{"formula": "monoclinic Pd8GaTe2", "sg": "C2/m", "xc": "r²SCAN", "minimum Pd–Ga interatomic distance [Å]": 2.56, "minimum Pd–Te interatomic distance [Å]": 2.63}
{"formula": "tetragonal PdCu2Zn4", "sg": "I4/mmm", "xc": "r²SCAN", "minimum Cu–Zn interatomic distance [Å]": 2.54, "minimum Pd–Zn interatomic distance [Å]": 2.54}
{"formula": "monoclinic La6BiAs2P3", "sg": "C2/m", "xc": "r2SCAN+rVV10", "minimum La–P interatomic distance [Å]": 2.98, "minimum La–As interatomic distance [Å]": 3.08, "minimum La–Bi interatomic distance [Å]": 3.20}
{"formula": "rhombohedral ScHf3Fe8", "sg": "R3m", "xc": "r²SCAN", "smallest iron–iron separation d_min [Å]": 2.48, "minimum Hf–Fe interatomic distance [Å]": 2.90, "minimum Sc–Fe interatomic distance [Å]": 2.91}
{"formula": "AgTi4S8", "sg": "F-43m", "xc": "r²SCAN", "minimum Ag–S interatomic distance [Å]": 2.40, "minimum Ti–S interatomic distance [Å]": 2.43}
{"formula": "YZrAs", "sg": "I4/mmm", "xc": "r²SCAN", "smallest zirconium–zirconium separation d_min [Å]": 2.89, "minimum Zr–As interatomic distance [Å]": 2.92, "minimum Y–As interatomic distance [Å]": 2.98}
{"formula": "triclinic NaCuCl3", "sg": "P-1", "xc": "r2SCAN+rVV10", "minimum Cu–Cl interatomic distance [Å]": 2.26, "minimum Na–Cl interatomic distance [Å]": 2.68}
{"formula": "orthorhombic ScZr2Co", "sg": "Pnma", "xc": "r²SCAN", "minimum Zr–Co interatomic distance [Å]": 2.51, "minimum Sc–Co interatomic distance [Å]": 2.56}
{"formula": "orthorhombic TlBa2AcO5", "sg": "Cmc2_1", "xc": "r²SCAN", "minimum Tl–O interatomic distance [Å]": 2.13, "minimum Ac–O interatomic distance [Å]": 2.47, "minimum Ba–O interatomic distance [Å]": 2.60}
{"formula": "orthorhombic SrMnF4", "sg": "Cmcm", "xc": "r2SCAN+U", "minimum Mn–F interatomic distance [Å]": 2.02, "minimum Sr–F interatomic distance [Å]": 2.49}
{"formula": "Cu2Au4Ga", "sg": "I4/mmm", "xc": "r²SCAN", "minimum Au–Ga interatomic distance [Å]": 2.67, "minimum Cu–Au interatomic distance [Å]": 2.67}
{"formula": "cubic Hf6Ni7Ga16", "sg": "Fm-3m", "xc": "r²SCAN", "minimum Ni–Ga interatomic distance [Å]": 2.44, "minimum Hf–Ga interatomic distance [Å]": 2.76}
{"formula": "monoclinic Ca6Sb3As", "sg": "P2_1/c", "xc": "r2SCAN+rVV10", "minimum Ca–As interatomic distance [Å]": 2.85, "minimum Ca–Sb interatomic distance [Å]": 3.03}
{"formula": "orthorhombic SrTiH5", "sg": "Pnma", "xc": "r²SCAN", "minimum Ti–H interatomic distance [Å]": 1.86, "minimum Sr–H interatomic distance [Å]": 2.47}
{"formula": "monoclinic CH7N9", "sg": "P2_1/c", "xc": "r2SCAN+rVV10", "minimum H–N interatomic distance [Å]": 1.01, "smallest nitrogen–nitrogen separation d_min [Å]": 1.31, "minimum C–N interatomic distance [Å]": 1.33}
{"formula": "Ca2PuTiN4", "sg": "P2/m", "xc": "r²SCAN", "minimum Ti–N interatomic distance [Å]": 2.13, "minimum Pu–N interatomic distance [Å]": 2.28, "minimum Ca–N interatomic distance [Å]": 2.44}